{"compound": "low-density amorphous structure of InGaZnO4 at 5.53 grams per cubic centimetre", "system": "Ga atom (bonded to 4 O; 3.90 Å from the defect) at an O vacancy holding one H (charge +1; as H on metal; the missing O was bonded to 1 In and 2 Ga; nearest metals Ga at 1.8 Å, Ga at 1.8 Å, In at 2.2 Å, Zn at 3.4 Å and In at 3.4 Å)", "method": "r2SCAN meta-GGA", "remark": "such values missed their lab check; a learned potential made the glass", "⁷¹Ga C_Q [MHz]": 16.2, "electric-field-gradient (EFG) asymmetry η": 0.64}